Simulation summary

DFT-LDA run on ordered Sn₀.₇₅Ge₀.₂₅O₂ [#71] finished: computed maximum gap around the Fermi energy = 0.500 eV, computed highest occupied to lowest unoccupied eigenvalue gap = 0.500 eV
r2SCAN+rVV10 run on BiSbSeTe₂ [#11], sheet, 2-layer slab finished: EA = 4.47 eV
GGA-PBEsol run on NbTi₅N₆ [#12], (100) face, 9.0 Å thick finished: workfunction = 3.32 eV
PBEsol+D3 run on SrCaAu4O8 [I-4], Cl substituting for O (site 2 of 2), 6.25% Cl (remark: doubtful: the moment doesn't fit the electron count, so bands are partly filled on this k-mesh) finished: net μ_spin per cell = 0.804 Bohr magnetons, highest spin magnetic moment among all atomic sites = 0.170 Bohr magnetons
r²SCAN run on RhRu₂ [#12], (001) face, 6.1 Å thick finished: specific surface energy = 2.64 J/m2
GGA-PBE run on BeGeAs₂ [#160], Ga-on-Be substitution (Ga_Be), 1 out of 7 finished: substitution energy E_sub = -0.05 eV
vdW-DF run on FeNiSb [#160], Co-on-Ni substitution (Co_Ni), 1 out of 8 (remark: doubtful: the moment doesn't fit the electron count, so bands are partly filled on this k-mesh) finished: net μ_spin per cell = 0.733 Bohr magnetons, highest spin magnetic moment among all atomic sites = 2.981 Bohr magnetons
PET-OMAD-S (machine-learned potential) run on Al₃Ga₂InP₆ [#6], Si-on-Ga substitution (Si_Ga) (site 2 of 2), 1 out of 4 finished: substitution energy E_sub = 0.55 eV
GGA-PBE run on Hf5Si3N [P63/mcm], V substituting for Hf (8-fold site), 1 in 20 finished: substitution energy E_sub = -0.02 eV
HSE06@PBE run on ordered WS₀.₂₅Se₁.₇₅ [#8], sheet, 1L finished: computed smallest direct gap = 2.046 eV
PBE+D3(BJ) run on BiSbTe₃ [#160], sheet, 2-layer slab finished: computed smallest direct gap = 0.480 eV
DFT-LDA run on Ni₂CoFe [#47] (remark: doubtful: it includes the strain energy of another functional's geometry) finished: E_f = -0.02 eV atom⁻¹